Ce2PtRh5B2 [I4/mmm] / r2SCAN / magnetization M: 0.10 μ_B/atom
rhombohedral F$_6$PdRu [R$\bar{3}$, #148], (10$\bar{1}$0) surface, 5.8 Å thin film / PBEsol / magnetization M: 0.25 μ_B/atom
orthorhombic Ce$_2$Ni$_2$Sn [Immm, #71], (0 0 1) surface, 7.7 Å thin film / PBEsol / magnetization M: 0.26 μ_B/atom
monoclinic Se$_4$VZr [P2/m, #10], nanosheet, 2-layer slab / HSE06+D3(BJ) (remark: doubtful: the cells may be in different spin or electronic states, so their differences needn't come from the stated change) / magnetization M: 0.19 μ_B/atom